formula & space group & system & functional & ionization potential [eV] \\
\hline
TiSnO$_3$ (100) surface & P2$_1$/m, monoclinic & Sn-terminated, with O beneath, from the bulk band edges & r2SCAN+rVV10 & 5.31 \\